Simulation summary

ωB97M-V/SMD//B3LYP-D4 run on the first intermediate in the aqueous cleavage of the Si-N bond of Si(OH)3-NHSiH3 (a cluster model of silicon nitride) by water, 4 further explicit waters, in pure water, associative path; at this point: adduct finished: Wiberg bond index (WBI) for the Si-N bond to the departing group = 0.41, net atomic charge of the silicon centre from intrinsic atomic orbitals = 1.82 e, IAO atomic charge on the departing N atom = -0.94 e
ωB97M-V/SMD//B3LYP-D4 run on second intermediate for Si-N bond breaking in Si3N4 wet etching by aqueous H3PO4 (cluster model Si(NH2)2(OH)-NHSiH3), 1 further explicit water, etchant at 1 mol/L, associative path; at this point: adduct finished: Wiberg bond index (WBI) for the Si-N bond to the departing group = 0.78, net atomic charge of the silicon centre from intrinsic atomic orbitals = 1.76 e, IAO atomic charge on the departing N atom = -1.18 e
ωB97M-V/SMD//B3LYP-D4 run on second activated complex in the rupture of the Si–N bond of SiF3–N(SiH3)2 (a cluster mimicking silicon nitride) by HF2⁻ in aqueous medium, 4 further explicit waters, etchant at 1 mol/L, associative path; at this point: Si-F forms and H transfer finished: Wiberg bond index (WBI) for the Si-N bond to the departing group = 0.65, net atomic charge of the silicon centre from intrinsic atomic orbitals = 1.96 e, IAO atomic charge on the departing N atom = -1.35 e, forming-bond Si–F Wiberg index = 0.17
ωB97M-V/SMD//B3LYP-D4 run on TS2 for the aqueous acid hydrolysis of the Si-N bond in the SiF3-N(SiH3)2 silicon nitride cluster by H3O⁺, no further explicit waters, etchant at 1 mol/L, associative path; at this point: Si-N breaks and H transfer finished: Wiberg bond index (WBI) for the Si-N bond to the departing group = 0.06, net atomic charge of the silicon centre from intrinsic atomic orbitals = 2.19 e, IAO atomic charge on the departing N atom = -1.18 e